First-principles data

| Crystal | Symmetry | Case | Functional | Remark | Highest-frequency Γ mode without LO–TO splitting [1/cm] |
|---|---|---|---|---|---|
| PtHg2 | P4/mmm, #123 | -1.5% axial strain in the [110] direction | PET-MAD-S 1.6 (machine-learned potential) | without LO-TO splitting | 165 |
| Zn4Se3Te | Cm, #8 | - | DFT-PBE | without LO-TO splitting | 208 |
| L12 Fe3Pt | Pm-3m | -1% biaxial strain in the (001) plane | EAM (force field) | without LO-TO splitting | 268 |
| Y2Ru3Fe3Si4 | P2/m, #10 | - | PET-OMat-S (machine-learned potential) | without LO-TO splitting | 448 |